Compound & Symmetry & Case & Theory & Remark & Result \\
\hline
TlCdCl$_{3}$ & Pnma & holes & r²SCAN with spin–orbit coupling & - & thermoelectric power (TEP) at 900 K with doping of 1e+18 per cubic centimetre 691 μV K⁻¹; thermoelectric power (TEP) at 900 K with doping of 1e+19 per cubic centimetre 493 μV K⁻¹; thermoelectric power (TEP) at 900 K with doping of 1e+20 per cubic centimetre 295 μV K⁻¹; thermoelectric power (TEP) at 900 K with doping of 1e+21 per cubic centimetre 102 μV K⁻¹ \\
C$_{12}$H$_{12}$CdCl$_{2}$N$_{2}$O$_{2}$ & P$\bar{1}$ & conduction electrons & HSE06 with spin–orbit coupling & - & thermoelectric power (TEP) at 900 K with doping of 1e+18 per cubic centimetre -706 μV K⁻¹; thermoelectric power (TEP) at 900 K with doping of 1e+19 per cubic centimetre -507 μV K⁻¹; thermoelectric power (TEP) at 900 K with doping of 1e+20 per cubic centimetre -309 μV K⁻¹; thermoelectric power (TEP) at 900 K with doping of 1e+21 per cubic centimetre -107 μV K⁻¹ \\
Cu2MgGeTe4 & I-42m & electrons & r²SCAN with spin–orbit coupling & The undoped crystal's own electrons and holes change the coefficient by 10 μV/K or more up to 10¹⁸ per cm³ at 300 K, up to 10¹⁹ at 600 K and up to 10²⁰ at 900 K, and the second set's often at heavier doping and lower temperature too. Those values hang on the gap, and on giving electrons and holes the same relaxation time. r2SCAN usually makes a gap too narrow. HSE06 gives these bands a gap of 0.71 eV & thermoelectric power (TEP) at 900 K with doping of 1e+18 per cubic centimetre 0 μV K⁻¹; thermoelectric power (TEP) at 900 K with doping of 1e+19 per cubic centimetre -60 μV K⁻¹; thermoelectric power (TEP) at 900 K with doping of 1e+20 per cubic centimetre -192 μV K⁻¹; thermoelectric power (TEP) at 900 K with doping of 1e+21 per cubic centimetre -90 μV K⁻¹ \\
Na2BaSi2O6 & P21 & holes & HSE06 with spin–orbit coupling & - & thermoelectric power (TEP) at 900 K with doping of 1e+18 per cubic centimetre 816 μV K⁻¹; thermoelectric power (TEP) at 900 K with doping of 1e+19 per cubic centimetre 617 μV K⁻¹; thermoelectric power (TEP) at 900 K with doping of 1e+20 per cubic centimetre 419 μV K⁻¹; thermoelectric power (TEP) at 900 K with doping of 1e+21 per cubic centimetre 225 μV K⁻¹ \\
keatite (SiO$_{2}$) & P4$_{3}$2$_{1}$2 & holes & r²SCAN with spin–orbit coupling & The holes are so heavy that they may hop rather than move in bands, which the calculation assumes & thermoelectric power (TEP) at 900 K with doping of 1e+18 per cubic centimetre 856 μV K⁻¹; thermoelectric power (TEP) at 900 K with doping of 1e+19 per cubic centimetre 658 μV K⁻¹; thermoelectric power (TEP) at 900 K with doping of 1e+20 per cubic centimetre 460 μV K⁻¹; thermoelectric power (TEP) at 900 K with doping of 1e+21 per cubic centimetre 262 μV K⁻¹ \\
Ba(N3)Cl & P21/m & holes & HSE06 with spin–orbit coupling & The holes are so heavy that they may hop rather than move in bands, which the calculation assumes & thermoelectric power (TEP) at 900 K with doping of 1e+18 per cubic centimetre 855 μV K⁻¹; thermoelectric power (TEP) at 900 K with doping of 1e+19 per cubic centimetre 656 μV K⁻¹; thermoelectric power (TEP) at 900 K with doping of 1e+20 per cubic centimetre 458 μV K⁻¹; thermoelectric power (TEP) at 900 K with doping of 1e+21 per cubic centimetre 258 μV K⁻¹ \\
α-B & R$\bar{3}$m & conduction electrons & r²SCAN with spin–orbit coupling & - & thermoelectric power (TEP) at 900 K with doping of 1e+18 per cubic centimetre -790 μV K⁻¹; thermoelectric power (TEP) at 900 K with doping of 1e+19 per cubic centimetre -592 μV K⁻¹; thermoelectric power (TEP) at 900 K with doping of 1e+20 per cubic centimetre -394 μV K⁻¹; thermoelectric power (TEP) at 900 K with doping of 1e+21 per cubic centimetre -204 μV K⁻¹ \\
Cd$_{4}$ZnTe$_{5}$ & R3m & holes & HSE06 with spin–orbit coupling & - & thermoelectric power (TEP) at 900 K with doping of 1e+18 per cubic centimetre 604 μV K⁻¹; thermoelectric power (TEP) at 900 K with doping of 1e+19 per cubic centimetre 407 μV K⁻¹; thermoelectric power (TEP) at 900 K with doping of 1e+20 per cubic centimetre 221 μV K⁻¹; thermoelectric power (TEP) at 900 K with doping of 1e+21 per cubic centimetre 83 μV K⁻¹ \\
orthorhombic BaSi$_{2}$ & - & conduction electrons & r²SCAN with spin–orbit coupling & The undoped crystal's own electrons and holes change the coefficient by 10 μV/K or more up to 10¹⁸ per cm³ at 900 K, and the second set's often at heavier doping and lower temperature too. Those values hang on the gap, and on giving electrons and holes the same relaxation time. r2SCAN usually makes a gap too narrow. HSE06 gives these bands a gap of 1.28 eV & thermoelectric power (TEP) at 900 K with doping of 1e+18 per cubic centimetre -559 μV K⁻¹; thermoelectric power (TEP) at 900 K with doping of 1e+19 per cubic centimetre -538 μV K⁻¹; thermoelectric power (TEP) at 900 K with doping of 1e+20 per cubic centimetre -345 μV K⁻¹; thermoelectric power (TEP) at 900 K with doping of 1e+21 per cubic centimetre -161 μV K⁻¹ \\
NaZr$_{2}$(PO$_{4}$)$_{3}$ & R$\bar{3}$c & conduction electrons & r²SCAN with spin–orbit coupling & The electrons are so heavy that they may hop rather than move in bands, which the calculation assumes & thermoelectric power (TEP) at 900 K with doping of 1e+18 per cubic centimetre -814 μV K⁻¹; thermoelectric power (TEP) at 900 K with doping of 1e+19 per cubic centimetre -616 μV K⁻¹; thermoelectric power (TEP) at 900 K with doping of 1e+20 per cubic centimetre -417 μV K⁻¹; thermoelectric power (TEP) at 900 K with doping of 1e+21 per cubic centimetre -222 μV K⁻¹ \\
TlClO$_{3}$ & R3m & holes & HSE06 with spin–orbit coupling & - & thermoelectric power (TEP) at 900 K with doping of 1e+18 per cubic centimetre 841 μV K⁻¹; thermoelectric power (TEP) at 900 K with doping of 1e+19 per cubic centimetre 643 μV K⁻¹; thermoelectric power (TEP) at 900 K with doping of 1e+20 per cubic centimetre 444 μV K⁻¹; thermoelectric power (TEP) at 900 K with doping of 1e+21 per cubic centimetre 248 μV K⁻¹ \\
Cs3ReO5 & Cmcm & holes & HSE06 with spin–orbit coupling & The holes are so heavy that they may hop rather than move in bands, which the calculation assumes & thermoelectric power (TEP) at 900 K with doping of 1e+18 per cubic centimetre 848 μV K⁻¹; thermoelectric power (TEP) at 900 K with doping of 1e+19 per cubic centimetre 650 μV K⁻¹; thermoelectric power (TEP) at 900 K with doping of 1e+20 per cubic centimetre 451 μV K⁻¹; thermoelectric power (TEP) at 900 K with doping of 1e+21 per cubic centimetre 251 μV K⁻¹ \\
InSe$_{3}$ & P1 & conduction electrons & r²SCAN with spin–orbit coupling & The undoped crystal's own electrons and holes change the coefficient by 10 μV/K or more up to 10¹⁸ per cm³ at 900 K, and the second set's often at heavier doping and lower temperature too. Those values hang on the gap, and on giving electrons and holes the same relaxation time. r2SCAN usually makes a gap too narrow. HSE06 gives these bands a gap of 1.37 eV & thermoelectric power (TEP) at 900 K with doping of 1e+18 per cubic centimetre -488 μV K⁻¹; thermoelectric power (TEP) at 900 K with doping of 1e+19 per cubic centimetre -390 μV K⁻¹; thermoelectric power (TEP) at 900 K with doping of 1e+20 per cubic centimetre -208 μV K⁻¹; thermoelectric power (TEP) at 900 K with doping of 1e+21 per cubic centimetre -63 μV K⁻¹ \\
Zn$_{2}$InSbO$_{6}$ & R3 & holes & HSE06 with spin–orbit coupling & - & thermoelectric power (TEP) at 900 K with doping of 1e+18 per cubic centimetre 884 μV K⁻¹; thermoelectric power (TEP) at 900 K with doping of 1e+19 per cubic centimetre 686 μV K⁻¹; thermoelectric power (TEP) at 900 K with doping of 1e+20 per cubic centimetre 487 μV K⁻¹; thermoelectric power (TEP) at 900 K with doping of 1e+21 per cubic centimetre 288 μV K⁻¹ \\
2H-MoS$_{2}$ & P6$_{3}$/mmc & conduction electrons & HSE06 with spin–orbit coupling & - & thermoelectric power (TEP) at 900 K with doping of 1e+18 per cubic centimetre -736 μV K⁻¹; thermoelectric power (TEP) at 900 K with doping of 1e+19 per cubic centimetre -539 μV K⁻¹; thermoelectric power (TEP) at 900 K with doping of 1e+20 per cubic centimetre -343 μV K⁻¹; thermoelectric power (TEP) at 900 K with doping of 1e+21 per cubic centimetre -162 μV K⁻¹ \\
CdPo & F$\bar{4}$3m & holes & HSE06 with spin–orbit coupling & - & thermoelectric power (TEP) at 900 K with doping of 1e+18 per cubic centimetre -44 μV K⁻¹; thermoelectric power (TEP) at 900 K with doping of 1e+19 per cubic centimetre 6 μV K⁻¹; thermoelectric power (TEP) at 900 K with doping of 1e+20 per cubic centimetre 161 μV K⁻¹ \\
Lu$_{2}$Ta$_{2}$O$_{7}$ & Fd$\bar{3}$m & conduction electrons & r²SCAN with spin–orbit coupling & The undoped crystal's own electrons and holes change the coefficient by 10 μV/K or more up to 10²¹ per cm³ at 300 K, up to 10²¹ at 600 K and up to 10²¹ at 900 K, and the second set's often at heavier doping and lower temperature too. Those values, of which some even have their sign reversed, hang on the overlap, and on giving electrons and holes the same relaxation time. r2SCAN can close a real gap. HSE06 gives these bands no gap & thermoelectric power (TEP) at 900 K with doping of 1e+18 per cubic centimetre 15 μV K⁻¹; thermoelectric power (TEP) at 900 K with doping of 1e+19 per cubic centimetre 15 μV K⁻¹; thermoelectric power (TEP) at 900 K with doping of 1e+20 per cubic centimetre 12 μV K⁻¹; thermoelectric power (TEP) at 900 K with doping of 1e+21 per cubic centimetre -15 μV K⁻¹ \\
BaTe2O6 & Cmcm & electrons & r²SCAN with spin–orbit coupling & - & thermoelectric power (TEP) at 900 K with doping of 1e+18 per cubic centimetre -661 μV K⁻¹; thermoelectric power (TEP) at 900 K with doping of 1e+19 per cubic centimetre -463 μV K⁻¹; thermoelectric power (TEP) at 900 K with doping of 1e+20 per cubic centimetre -268 μV K⁻¹; thermoelectric power (TEP) at 900 K with doping of 1e+21 per cubic centimetre -98 μV K⁻¹ \\
Ga$_{2}$Te$_{2}$S & Imm2 & conduction electrons & r²SCAN with spin–orbit coupling & - & thermoelectric power (TEP) at 900 K with doping of 1e+18 per cubic centimetre -655 μV K⁻¹; thermoelectric power (TEP) at 900 K with doping of 1e+19 per cubic centimetre -458 μV K⁻¹; thermoelectric power (TEP) at 900 K with doping of 1e+20 per cubic centimetre -274 μV K⁻¹; thermoelectric power (TEP) at 900 K with doping of 1e+21 per cubic centimetre -133 μV K⁻¹ \\
KTiPSe$_{5}$ & C2/m & holes & r²SCAN with spin–orbit coupling & The undoped crystal's own electrons and holes change the coefficient by 10 μV/K or more up to 10¹⁹ per cm³ at 900 K, and the second set's often at heavier doping and lower temperature too. Those values hang on the gap, and on giving electrons and holes the same relaxation time. r2SCAN usually makes a gap too narrow. HSE06 gives these bands a gap of 1.63 eV & thermoelectric power (TEP) at 900 K with doping of 1e+18 per cubic centimetre 248 μV K⁻¹; thermoelectric power (TEP) at 900 K with doping of 1e+19 per cubic centimetre 538 μV K⁻¹; thermoelectric power (TEP) at 900 K with doping of 1e+20 per cubic centimetre 358 μV K⁻¹; thermoelectric power (TEP) at 900 K with doping of 1e+21 per cubic centimetre 167 μV K⁻¹ \\
PdO2 & Pnnm & electrons & HSE06 with spin–orbit coupling & - & thermoelectric power (TEP) at 900 K with doping of 1e+18 per cubic centimetre -794 μV K⁻¹; thermoelectric power (TEP) at 900 K with doping of 1e+19 per cubic centimetre -605 μV K⁻¹; thermoelectric power (TEP) at 900 K with doping of 1e+20 per cubic centimetre -408 μV K⁻¹; thermoelectric power (TEP) at 900 K with doping of 1e+21 per cubic centimetre -217 μV K⁻¹ \\
Ag4ZrSe4 & I-42m & electrons & r²SCAN with spin–orbit coupling & - & thermoelectric power (TEP) at 900 K with doping of 1e+18 per cubic centimetre -507 μV K⁻¹; thermoelectric power (TEP) at 900 K with doping of 1e+19 per cubic centimetre -311 μV K⁻¹; thermoelectric power (TEP) at 900 K with doping of 1e+20 per cubic centimetre -137 μV K⁻¹ \\
InS & P6$_{3}$/mmc & conduction electrons & r²SCAN with spin–orbit coupling & - & thermoelectric power (TEP) at 900 K with doping of 1e+18 per cubic centimetre -435 μV K⁻¹; thermoelectric power (TEP) at 900 K with doping of 1e+19 per cubic centimetre -246 μV K⁻¹; thermoelectric power (TEP) at 900 K with doping of 1e+20 per cubic centimetre -117 μV K⁻¹ \\
KNa$_{3}$WO$_{5}$ & C2/m & conduction electrons & r²SCAN with spin–orbit coupling & The electrons are so heavy that they may hop rather than move in bands, which the calculation assumes & thermoelectric power (TEP) at 900 K with doping of 1e+18 per cubic centimetre -823 μV K⁻¹; thermoelectric power (TEP) at 900 K with doping of 1e+19 per cubic centimetre -625 μV K⁻¹; thermoelectric power (TEP) at 900 K with doping of 1e+20 per cubic centimetre -426 μV K⁻¹; thermoelectric power (TEP) at 900 K with doping of 1e+21 per cubic centimetre -226 μV K⁻¹ \\
SiAsS$_{3}$ & C2/m & holes & HSE06 with spin–orbit coupling & - & thermoelectric power (TEP) at 900 K with doping of 1e+18 per cubic centimetre 734 μV K⁻¹; thermoelectric power (TEP) at 900 K with doping of 1e+19 per cubic centimetre 536 μV K⁻¹; thermoelectric power (TEP) at 900 K with doping of 1e+20 per cubic centimetre 338 μV K⁻¹; thermoelectric power (TEP) at 900 K with doping of 1e+21 per cubic centimetre 147 μV K⁻¹ \\
natroxalate (Na$_{2}$C$_{2}$O$_{4}$) & - & holes & HSE06 with spin–orbit coupling & - & thermoelectric power (TEP) at 900 K with doping of 1e+18 per cubic centimetre 863 μV K⁻¹; thermoelectric power (TEP) at 900 K with doping of 1e+19 per cubic centimetre 665 μV K⁻¹; thermoelectric power (TEP) at 900 K with doping of 1e+20 per cubic centimetre 466 μV K⁻¹; thermoelectric power (TEP) at 900 K with doping of 1e+21 per cubic centimetre 266 μV K⁻¹ \\
Zn4TeSe3 & P-43m & holes & HSE06 with spin–orbit coupling & - & thermoelectric power (TEP) at 900 K with doping of 1e+18 per cubic centimetre 642 μV K⁻¹; thermoelectric power (TEP) at 900 K with doping of 1e+19 per cubic centimetre 444 μV K⁻¹; thermoelectric power (TEP) at 900 K with doping of 1e+20 per cubic centimetre 254 μV K⁻¹; thermoelectric power (TEP) at 900 K with doping of 1e+21 per cubic centimetre 109 μV K⁻¹ \\
Hf$_{2}$Se$_{3}$S & P$\bar{3}$m1 & conduction electrons & r²SCAN with spin–orbit coupling & The undoped crystal's own electrons and holes change the coefficient by 10 μV/K or more up to 10¹⁸ per cm³ at 600 K and up to 10¹⁹ at 900 K, and the second set's often at heavier doping and lower temperature too. Those values hang on the gap, and on giving electrons and holes the same relaxation time. r2SCAN usually makes a gap too narrow. HSE06 gives these bands a gap of 1.05 eV & thermoelectric power (TEP) at 900 K with doping of 1e+18 per cubic centimetre -87 μV K⁻¹; thermoelectric power (TEP) at 900 K with doping of 1e+19 per cubic centimetre -461 μV K⁻¹; thermoelectric power (TEP) at 900 K with doping of 1e+20 per cubic centimetre -323 μV K⁻¹; thermoelectric power (TEP) at 900 K with doping of 1e+21 per cubic centimetre -158 μV K⁻¹ \\
anti-Ruddlesden-Popper Sr$_{4}$P$_{2}$O & I4/mmm & conduction electrons & HSE06 with spin–orbit coupling & - & thermoelectric power (TEP) at 900 K with doping of 1e+18 per cubic centimetre -507 μV K⁻¹; thermoelectric power (TEP) at 900 K with doping of 1e+19 per cubic centimetre -311 μV K⁻¹; thermoelectric power (TEP) at 900 K with doping of 1e+20 per cubic centimetre -137 μV K⁻¹ \\
Pd$_{3}$TlH & Pm$\bar{3}$m & holes & HSE06 with spin–orbit coupling & - & thermoelectric power (TEP) at 900 K with doping of 1e+18 per cubic centimetre 22 μV K⁻¹; thermoelectric power (TEP) at 900 K with doping of 1e+19 per cubic centimetre 22 μV K⁻¹; thermoelectric power (TEP) at 900 K with doping of 1e+20 per cubic centimetre 22 μV K⁻¹; thermoelectric power (TEP) at 900 K with doping of 1e+21 per cubic centimetre 23 μV K⁻¹ \\
AgRhF$_{4}$ & P2$_{1}$/c & conduction electrons & HSE06 with spin–orbit coupling & - & thermoelectric power (TEP) at 900 K with doping of 1e+18 per cubic centimetre -767 μV K⁻¹; thermoelectric power (TEP) at 900 K with doping of 1e+19 per cubic centimetre -568 μV K⁻¹; thermoelectric power (TEP) at 900 K with doping of 1e+20 per cubic centimetre -370 μV K⁻¹; thermoelectric power (TEP) at 900 K with doping of 1e+21 per cubic centimetre -178 μV K⁻¹ \\
Cd$_{2}$P$_{2}$O$_{7}$ & P$\bar{1}$ & holes & HSE06 with spin–orbit coupling & - & thermoelectric power (TEP) at 900 K with doping of 1e+18 per cubic centimetre 789 μV K⁻¹; thermoelectric power (TEP) at 900 K with doping of 1e+19 per cubic centimetre 591 μV K⁻¹; thermoelectric power (TEP) at 900 K with doping of 1e+20 per cubic centimetre 393 μV K⁻¹; thermoelectric power (TEP) at 900 K with doping of 1e+21 per cubic centimetre 198 μV K⁻¹ \\